DFT results

r2SCAN ΔSCF predicts that a Zn atom (neighbours O at 1.94, 1.96, 2.06 and 2.14 Å; nearest metal Zn at 2.86 Å) in amorphous In-Ga-Zn oxide (In:Ga:Zn = 1:1:2) (defect-free, quenched sample 7) (remark: not checked against measurements; a learned potential made the glass) has a ΔBE(Zn 2p) relative to the Zn mean in the defect-free film of 0.21 eV.

r2SCAN ΔSCF predicts that a Zn atom (neighbours O at 1.93, 1.99, 2.01 and 2.06 Å; nearest metal Ga at 2.86 Å) in a-InGaZnO (In:Ga:Zn = 3:2:1) (defect-free, quenched sample 4) (remark: not checked against measurements; a learned potential made the glass) has a ΔBE(Zn 2p) relative to the Zn mean in the defect-free film of 0.13 eV.

HSE06 ΔSCF on r2SCAN geometries gives a Zn atom (with a share of the trapped electrons; neighbours O at 1.95, 1.98 and 2.05 Å; nearest metal In at 2.64 Å; 1.61 Å from the defect) at an O vacancy (charge 0; the missing O was bonded to 3 In and 1 Zn; nearest metals Zn at 1.6 Å, In at 2.0 Å, In at 2.0 Å, In at 2.9 Å and In at 3.1 Å) in amorphous indium zinc oxide with an atomic In:Zn ratio of 1:1 (remark: not checked against measurements; a learned potential made the glass) a ΔBE(Zn 2p) relative to the Zn mean in the defect-free film of 0.31 eV.

r2SCAN ΔSCF gives a Zn atom (neighbours O at 1.93, 1.94, 1.97 and 2.09 Å; nearest metal Zn at 2.97 Å; 2.36 Å from the defect) at interstitial H (charge +1; as a hydroxyl; nearest metals Zn at 2.4 Å, Zn at 2.6 Å, Zn at 2.6 Å, Zn at 2.8 Å and Zn at 2.9 Å) in amorphous In-Zn oxide (In:Zn = 1:5) (remark: not checked against measurements; a learned potential made the glass; includes a lasting rearrangement of the glass; without the cell's charged background, about 0.2 eV higher per unit of positive charge) a ΔBE(Zn 2p) relative to the Zn mean in the defect-free film of 0.05 eV.

r2SCAN ΔSCF gives a Zn atom (neighbours O at 1.91, 2.02, 2.06, 2.17 and 2.30 Å; nearest metal In at 3.16 Å) in a-InGaZnO (In:Ga:Zn = 10:1:1) (defect-free, quenched sample 5) (remark: not checked against measurements; a learned potential made the glass) a ΔBE(Zn 2p) relative to the Zn mean in the defect-free film of -0.24 eV.

HSE06 ΔSCF on r2SCAN geometries predicts that a Zn atom (neighbours O at 1.93, 1.99, 1.99 and 2.06 Å; nearest metal Zn at 2.92 Å; 2.44 Å from the defect) at interstitial H (charge +1; as a hydroxyl; nearest metals Zn at 2.4 Å, Zn at 2.6 Å, In at 2.7 Å, In at 2.9 Å and In at 2.9 Å) in amorphous indium zinc oxide with an atomic In:Zn ratio of 2:1 (remark: not checked against measurements; a learned potential made the glass; without the cell's charged background, about 0.2 eV higher per unit of positive charge) has a ΔBE(Zn 2p) relative to the Zn mean in the defect-free film of 0.78 eV.

LAK ΔSCF on r2SCAN geometries gives the nearest metal to an H on metal at an O vacancy holding one H (charge +1) in a-InGaZnO (In:Ga:Zn = 3:1:2) (remark: not checked against measurements; a learned potential made the glass; without the cell's charged background, about 0.2 eV higher per unit of positive charge; some sites include a lasting rearrangement of the glass) an average Zn 2p binding energy shift for 9 sites occupied by Zn, with respect to the Zn average in the defect-free film of 0.31 eV, a Zn 2p XPS binding-energy shift from the element's average in the defect-free film (lowest of 9 sites occupied by Zn) of 0.01 eV and a Zn 2p core-level binding energy shift relative to the Zn average in the defect-free film (maximum over 9 sites where the atom is Zn) of 0.58 eV.

HSE06 ΔSCF predicts that a Zn atom (bonded to 4 O at 1.92 to 2.19 Å; 3.3 Å from the defect's centre; 6.2 Å into the amorphous InGaZnO4 from the interface) at an O vacancy with added 2 H (charge +4; 6.0 Å into the amorphous InGaZnO4 from the interface) in a stack of non-crystalline SiO2 layer over a non-crystalline InGaZnO4 underlayer (remark: atoms' shifts narrowly missed their lab check; one small model of the interface; includes a wider rearrangement of the stack; an unsure alignment; the passivant doesn't stay bonded at the defect) has a Zn 2p core-level shift with respect to the mean binding energy in the interior of a-InGaZnO4 without the defect of 0.67 eV.

HSE06 ΔSCF on r2SCAN geometries predicts that a Zn atom (neighbours O at 1.85, 1.90, 2.03 and 2.31 Å; nearest metal Zn at 2.82 Å; 2.3 Å from the defect) at an O vacancy (charge +2; the missing O was bonded to 1 Ga and 2 Zn; nearest metals Zn at 2.3 Å, Zn at 2.6 Å, Ga at 2.9 Å, Zn at 3.1 Å and Zn at 3.1 Å) in amorphous Ga-Zn oxide (Ga:Zn = 1:2) (remark: not checked against measurements; a learned potential made the glass; without the cell's charged background, about 0.2 eV higher per unit of positive charge) has a ΔBE(Zn 2p) relative to the Zn mean in the defect-free film of 0.56 eV.

LAK ΔSCF on r2SCAN geometries gives a Zn atom (neighbours O at 1.95, 1.99 and 2.19 Å; H at 1.57 Å; nearest metal Ga at 2.84 Å; 1.57 Å from the defect) at an O vacancy holding one H (charge -1; as H on metal; the missing O was bonded to 2 Ga and 1 Zn; nearest metals Ga at 1.5 Å, Ga at 1.6 Å, Zn at 2.0 Å, Ga at 3.5 Å and Zn at 3.5 Å) in a-InGaZnO (In:Ga:Zn = 1:3:2) (remark: not checked against measurements; a learned potential made the glass; metals trap two of the electrons, and in HSE06 such forms are almost never as stable as charge +1; without the cell's charged background, about 0.2 eV higher per unit of positive charge) a ΔBE(Zn 2p) relative to the Zn mean in the defect-free film of -0.07 eV.

HSE06 ΔSCF on r2SCAN geometries gives a metal with a share of the trapped electrons at an O vacancy (charge 0) in amorphous indium zinc oxide with an atomic In:Zn ratio of 1:2 (remark: not checked against measurements; a learned potential made the glass; some sites may ionize in a larger cell; some sites aren't minima in HSE06; some sites include a lasting rearrangement of the glass) an average Zn 2p binding energy shift of the 19 Zn atoms coordinated by 3 O, with respect to the Zn average in the defect-free film of 0.01 eV.

HSE06 ΔSCF on r2SCAN geometries predicts that a Zn atom (with a share of the trapped electrons; neighbours O at 2.02, 2.06 and 2.14 Å; nearest metal In at 2.59 Å; 3.03 Å from the defect) at an O vacancy holding one H (charge -1; as H on metal; the missing O was bonded to 1 In, 1 Ga and 1 Zn; nearest metals Ga at 1.8 Å, Zn at 2.1 Å, In at 2.6 Å, Zn at 3.0 Å and Ga at 3.2 Å) in a-InGaZnO (In:Ga:Zn = 1:2:1) (remark: not checked against measurements; a learned potential made the glass; it may ionize in a larger cell; metals trap two of the electrons, and in HSE06 such forms are almost never as stable as charge +1; without the cell's charged background, about 0.2 eV higher per unit of positive charge) has a ΔBE(Zn 2p) relative to the Zn mean in the defect-free film of -0.39 eV.

r2SCAN ΔSCF gives a pair made of a Sc substitutional on Ga and a Zn substitutional on Ga (ScGa–ZnGa) in wurtzite gallium(III) nitride (No. 186) (charge -1, atom: Zn with 4 N at 2.02 Å, part of the defect) (remark: such values missed their lab check, which had only other elements) a Zn 2p BE shift referenced to the zinc-on-gallium defect with charge -1 of 0.05 eV, an initial-state contribution to the Zn 2p core-level shift relative to substitutional Zn on the Ga site in charge state -1 of 0.10 eV and a final-state component of the Zn 2p CLS (vs. Zn_Ga with q = -1) of -0.05 eV.

HSE06 ΔSCF on r2SCAN geometries gives a Zn atom (neighbours O at 1.94, 2.00 and 2.01 Å; H at 1.57 Å; nearest metal Zn at 2.85 Å; 1.57 Å from the defect) at an O vacancy with one H 3.6 Å away (charge -1; as H on metal; the missing O was bonded to 2 In and 2 Zn; the metals nearest to the vacant site are In at 1.8 Å, In at 2.1 Å, Zn at 2.3 Å, Zn at 2.4 Å and In at 3.5 Å) in a-InGaZnO (In:Ga:Zn = 1:1:4) (remark: not checked against measurements; a learned potential made the glass; it may ionize in a larger cell; metals trap two of the electrons, and in HSE06 such forms are almost never as stable as charge +1; without the cell's charged background, about 0.2 eV higher per unit of positive charge) a ΔBE(Zn 2p) relative to the Zn mean in the defect-free film of 0.01 eV.

r2SCAN ΔSCF predicts that a Zn atom (neighbours O at 1.98, 2.00, 2.17 and 2.18 Å; H at 1.67 Å; nearest metal Zn at 2.64 Å; 1.67 Å from the defect) at an O vacancy with one H 2.6 Å away (charge -1; as H on metal; the missing O was bonded to 3 In and 1 Zn; the metals nearest to the vacant site are In at 1.8 Å, Zn at 2.3 Å, In at 2.3 Å, In at 2.6 Å and Zn at 2.8 Å) in amorphous In-Ga-Zn oxide (In:Ga:Zn = 2:1:3) (remark: not checked against measurements; a learned potential made the glass; it may ionize in a larger cell; metals trap two of the electrons, and in HSE06 such forms are almost never as stable as charge +1; without the cell's charged background, about 0.2 eV higher per unit of positive charge) has a ΔBE(Zn 2p) relative to the Zn mean in the defect-free film of -0.06 eV.

r2SCAN ΔSCF predicts that a Zn atom (neighbours O at 1.89, 1.92 and 1.97 Å; nearest metal Zn at 2.82 Å; 2.06 Å from the defect) at an O vacancy (charge +2; the missing O was bonded to 4 Zn; nearest metals Zn at 2.1 Å, Zn at 2.4 Å, Zn at 2.6 Å, Zn at 3.0 Å and Ga at 3.2 Å) in amorphous gallium zinc oxide with an atomic Ga:Zn ratio of 1:5 (remark: not checked against measurements; a learned potential made the glass; includes a lasting rearrangement of the glass; without the cell's charged background, about 0.2 eV higher per unit of positive charge) has a ΔBE(Zn 2p) relative to the Zn mean in the defect-free film of 0.94 eV.

r2SCAN ΔSCF gives a Zn atom (neighbours O at 1.93, 2.04, 2.07, 2.22, 2.40 and 2.41 Å; nearest metal Ga at 2.98 Å) in amorphous gallium zinc oxide with an atomic Ga:Zn ratio of 5:1 (defect-free, quenched sample 3) (remark: not checked against measurements; a learned potential made the glass) a ΔBE(Zn 2p) relative to the Zn mean in the defect-free film of 0.10 eV.

LAK ΔSCF on r2SCAN geometries predicts that a Zn atom (with a share of the trapped electrons; neighbours O at 2.01, 2.01 and 2.23 Å; nearest metal Ga at 2.49 Å; 1.6 Å from the defect) at an O vacancy (charge 0; the missing O was bonded to 2 Ga and 1 Zn; nearest metals Zn at 1.6 Å, Ga at 1.7 Å, Ga at 2.4 Å, Ga at 3.1 Å and Ga at 3.2 Å) in amorphous gallium zinc oxide with an atomic Ga:Zn ratio of 2:1 (remark: not checked against measurements; a learned potential made the glass) has a ΔBE(Zn 2p) relative to the Zn mean in the defect-free film of 0.34 eV.

HSE06 ΔSCF on r2SCAN geometries predicts that a Zn atom (neighbours O at 1.82, 1.95, 2.01 and 2.12 Å; nearest metal Ga at 2.83 Å; 3.87 Å from the defect) at interstitial H (charge +1; as a hydroxyl; nearest metals Zn at 2.5 Å, In at 2.5 Å, Ga at 2.7 Å, In at 2.7 Å and In at 2.9 Å) in a-InGaZnO (In:Ga:Zn = 2:1:1) (remark: not checked against measurements; a learned potential made the glass; includes a lasting rearrangement of the glass; without the cell's charged background, about 0.2 eV higher per unit of positive charge) has a ΔBE(Zn 2p) relative to the Zn mean in the defect-free film of -0.04 eV.

HSE06 ΔSCF on r2SCAN geometries predicts that a Zn atom (with a share of the trapped electrons; neighbours O at 1.94, 1.94 and 2.37 Å; nearest metal Ga at 2.36 Å; 1.82 Å from the defect) at an O vacancy with one H 4.0 Å away (charge -1; as H on metal; the missing O was bonded to 2 Ga and 2 Zn; the metals nearest to the vacant site are Ga at 1.3 Å, Zn at 1.8 Å, Zn at 2.0 Å, Zn at 3.1 Å and Ga at 3.6 Å) in amorphous In-Ga-Zn oxide (In:Ga:Zn = 1:3:6) (remark: not checked against measurements; a learned potential made the glass; metals trap two of the electrons, and in HSE06 such forms are almost never as stable as charge +1; includes a lasting rearrangement of the glass; without the cell's charged background, about 0.2 eV higher per unit of positive charge) has a ΔBE(Zn 2p) relative to the Zn mean in the defect-free film of 0.33 eV.

r2SCAN ΔSCF gives a Zn atom (with a share of the trapped electrons; neighbours O at 1.92, 2.06 and 2.10 Å; nearest metal Zn at 2.40 Å; 2.42 Å from the defect) at an O vacancy holding one H (charge -1; as H on metal; the missing O was bonded to 2 Ga and 2 Zn; nearest metals Ga at 1.7 Å, Zn at 2.1 Å, Ga at 2.3 Å, Zn at 2.4 Å and Zn at 2.8 Å) in amorphous gallium zinc oxide with an atomic Ga:Zn ratio of 1:1 (remark: not checked against measurements; a learned potential made the glass; it may ionize in a larger cell; metals trap two of the electrons; without the cell's charged background, about 0.2 eV higher per unit of positive charge) a ΔBE(Zn 2p) relative to the Zn mean in the defect-free film of -0.63 eV.

LAK ΔSCF on r2SCAN geometries predicts that a Zn atom (with a share of the trapped electrons; neighbours O at 1.92, 2.04 and 2.36 Å; nearest metal Zn at 2.43 Å; 1.55 Å from the defect) at an O vacancy with one H 2.4 Å away (charge -1; as H on metal; the missing O was bonded to 1 In and 2 Zn; the metals nearest to the vacant site are Zn at 1.5 Å, Zn at 1.6 Å, In at 2.4 Å, Zn at 2.8 Å and Zn at 2.9 Å) in a-InGaZnO (In:Ga:Zn = 5:1:6) (remark: not checked against measurements; a learned potential made the glass; it may ionize in a larger cell; metals trap two of the electrons, and in HSE06 such forms are almost never as stable as charge +1; without the cell's charged background, about 0.2 eV higher per unit of positive charge) has a ΔBE(Zn 2p) relative to the Zn mean in the defect-free film of -0.06 eV.

LAK ΔSCF on r2SCAN geometries predicts that a Zn atom (neighbours O at 1.93, 1.94, 2.00 and 2.00 Å; nearest metal Ga at 3.00 Å) in amorphous In-Ga-Zn oxide (In:Ga:Zn = 1:4:1) (defect-free, quenched sample 4) (remark: not checked against measurements; a learned potential made the glass) has a ΔBE(Zn 2p) relative to the Zn mean in the defect-free film of -0.29 eV.

r2SCAN ΔSCF predicts that a Zn atom (neighbours O at 1.93 and 1.96 Å; H at 1.62 Å; nearest metal Ga at 2.65 Å; 1.59 Å from the defect) at an O vacancy with one H 2.4 Å away (charge -1; as H on metal; the missing O was bonded to 1 Ga and 2 Zn; the metals nearest to the vacant site are Zn at 1.5 Å, Ga at 1.6 Å, Zn at 1.6 Å, Zn at 3.5 Å and Ga at 3.6 Å) in amorphous InGaZnO4 with a low mass density of 5.24 g cm⁻³ (remark: not checked against measurements; a learned potential made the glass; metals trap two of the electrons, and in HSE06 such forms are almost never as stable as charge +1; without the cell's charged background, about 0.2 eV higher per unit of positive charge) has a ΔBE(Zn 2p) relative to the Zn mean in the defect-free film of -0.26 eV.

PBEsol ΔSCF on r2SCAN geometries predicts that a pair made of a Zn substitutional on Ga and a Zr substitutional on Ga (ZnGa–ZrGa) in β-gallium(III) oxide (charge 0, on the Ga site with 6 O at 1.94 to 2.07 Å, atom: Zn with 6 O at 1.99 to 2.29 Å, part of the defect) (remark: such values missed their lab check, which had only other elements) has a Zn 2p BE shift referenced to the zinc-on-gallium defect with charge -1 of 0.57 eV.

LAK ΔSCF on r2SCAN geometries predicts that a Zn atom (neighbours O at 1.99, 2.01, 2.08, 2.11 and 2.20 Å; nearest metal Zn at 2.86 Å) in a-InGaZnO (In:Ga:Zn = 5:1:3) (defect-free, quenched sample 5) (remark: not checked against measurements; a learned potential made the glass) has a ΔBE(Zn 2p) relative to the Zn mean in the defect-free film of -0.12 eV.

PBEsol ΔSCF on HSE06 geometries predicts that a Zn atom (bonded to 5 O at 2.00 to 2.27 Å; bonded to the added O; 5.8 Å into the amorphous InGa3Zn2O8 from the interface) at interstitial O (charge 0; 6.4 Å into the amorphous InGa3Zn2O8 from the interface) in a stack of non-crystalline Al2O3 layer over a non-crystalline InGa3Zn2O8 underlayer (remark: atoms' shifts narrowly missed their lab check; one small model of the interface; includes a wider rearrangement of the stack; atoms move off their sites) has a Zn 2p core-level shift with respect to the mean binding energy in the interior of a-InGa3Zn2O8 without the defect of 0.19 eV, a Zn 2p initial-state shift with respect to the average binding energy in the interior of the amorphous InGa3Zn2O8 without the defect of 0.12 eV and a final-state contribution to the Zn 2p core-level shift relative to the mean line inside defect-free amorphous InGa3Zn2O8 of 0.07 eV.